At the SevenNet-0 (machine-learned potential) level, PbSb2Te4 (I-4m2) shows a lowest zone-centre optic mode frequency (negative when imaginary) of -89.79 1/cm.

At the DFT (r2SCAN) level, NiAs-type NbS (biaxially strained by +2% in the (0001) plane) shows a lowest zone-centre optic mode frequency (negative when imaginary) of 146.7 1/cm.

At the DFT (r2SCAN) level, ordered InSb0.75P0.25 (P-43m) shows a lowest zone-centre optic mode frequency (negative when imaginary) of 45.03 1/cm.

According to PET-OMat-S (machine-learned potential), ordered In0.5Ga0.5N (P3m1) has a lowest zone-centre optic mode frequency (negative when imaginary) of 111.3 1/cm.

At the r2SCAN+D3(BJ) level, AlN (at the lattice parameters of GaN) shows a lowest zone-centre optic mode frequency (negative when imaginary) of 246.2 1/cm, an average high-frequency dielectric constant of 4.349, a long-wavelength refractive index n∞ averaged over polarisation directions of 2.085 and a ne − no of 0.050. Measurements on unstrained AlN (P63mc) find an electronic permittivity of 4.6 and a refractive index of 2.15 (at 413.3 nm).

At the SevenNet-l3i5 (machine-learned potential) level, NbAl (P4/mmm) shows a lowest zone-centre optic mode frequency (negative when imaginary) of 254.8 1/cm.

At the PET-OMat-S (machine-learned potential) level, a sheet of BiSbSeTe2 shows a lowest zone-centre optic mode frequency (negative when imaginary) of 39.22 1/cm.

At the DFT-PBE level, Ti2Sn3O10 (P-421m) shows a lowest zone-centre optic mode frequency (negative when imaginary) of -129.9 1/cm.

According to MEAM (force field), L12 PdCu3 (biaxially strained by +1% in the (111) plane) has a lowest zone-centre optic mode frequency (negative when imaginary) of 119.9 1/cm.

At the PET-OMAD-S+D3(BJ) (machine-learned potential) level, ordered Hg0.5Zn0.5S (P3m1) ((10-10) biaxial strain, ε∥ = +1%, ε⊥ = 0) shows a lowest zone-centre optic mode frequency (negative when imaginary) of 38.71 1/cm.

According to DFT (r2SCAN), Pb2ZrTiO6 (Pmm2) (+0.5% biaxial strain in the (001) plane) has a lowest zone-centre optic mode frequency (negative when imaginary) of -33.41 1/cm.

According to PET-MAD-S 1.6+D3(BJ) (machine-learned potential), tetragonal ZrO2 has a lowest zone-centre optic mode frequency (negative when imaginary) of 84.62 1/cm.

At the AM05 level, ordered BeTe0.5S0.5 (P-4m2) (remark: doubtful) shows a lowest zone-centre optic mode frequency (negative when imaginary) of 152.5 1/cm.

At the DFT-PBE level, ordered Ge0.25Si0.75 (P3m1) ((0001) biaxial strain, ε∥ = +2.4%, ε⊥ = 0) shows a lowest zone-centre optic mode frequency (negative when imaginary) of 88.89 1/cm.

According to PET-MAD-S 1.6 (machine-learned potential), ordered BaSn0.5Ge0.5F6 (C2/m) has a lowest zone-centre optic mode frequency (negative when imaginary) of -59.28 1/cm.

At the DFT-PBEsol level, ordered Sc0.5In0.5N (R-3m) (biaxially strained by -1% in the (0001) plane) shows a lowest zone-centre optic mode frequency (negative when imaginary) of 104.7 1/cm.